GGA-PBEsol predicts that a lone Mn ad-atom on Cu(100) (remark: the same calculation in r2SCAN+rVV10 missed its lab check on metal adatoms) has an adsorption energy referenced to the isolated gas-phase atom (negative if bound) of -3.044 eV.
r²SCAN+rVV10 predicts that an isolated Au adatom on 2 ML of pseudomorphic Au on Ru(0001) (remark: this method missed its lab check on metal adatoms; the adatom is metastable, as it's lower once it enters or rearranges the surface; the added element's arrangement is assumed) has an adsorption energy referenced to the isolated gas-phase atom (negative if bound) of -2.634 eV.